r2SCAN run on cubic LaMg2Zn (space group No. 216) finished: shear modulus = 28.9 GPa, tensile modulus = 71.7 GPa, Poisson's ratio ν = 0.24, density ρ = 4.39 g/cm3, bulk modulus (K) = 46.1 GPa, A^U = 0.22